Task: estimate the r2SCAN on r2SCAN+rVV10 geometries result for a surface Al atom (bonded to 3 N and F; 1.8 Å below the adsorbate-free surface's top heavy atom) beside intact adsorbed EtSH on F/AlN(0001) at θ = 0.75 F per surface Al (coverage 1.00 per nm²) (remark: the slab has an unscreened polarization field; a bond of the surface opens).
Answer: ground-state Bader charge of Al 2.42 e and Bader charge on Al in the core-hole state, including the charge of the hole 2.69 e

Q: What does r2SCAN on r2SCAN+rVV10 geometries give for a surface Al atom (bonded to 3 O, and to Cl of the adsorbate; 0.3 Å above the adsorbate-free surface's top heavy atom) beside intact adsorbed SiH3Cl on clean (0001) face of Al2O3 in the alpha phase (coverage 0.73 per nm²) (remark: partly dissociated, with a bond stretched by over 18%; at best metastable, as a reacted form is lower; a bond of the surface opens)?
A: The ground-state Bader charge of Al is 2.47 e and the Bader charge on Al in the core-hole state, including the charge of the hole is 2.91 e.